First-principles data

- hafnium zirconium silicide HfZrSi₂ in P2₁/c: GGA-PBEsol near-Fermi-level density of states (DOS, window half-width ≈ 0.4 eV) 0.291 states/eV per atom
- Co3NiSi8 in I4/mmm, neutral Si-on-Co antisite (site 2 of 2), 24-atom cell: GGA-PBE near-Fermi-level density of states (DOS, window half-width ≈ 0.4 eV) 0.272 states/eV per atom